First-principles data

With mBEEF, we obtain for RaPtBr5Cl (Cm) (remark: doubtful) a me* of 0.49 m0.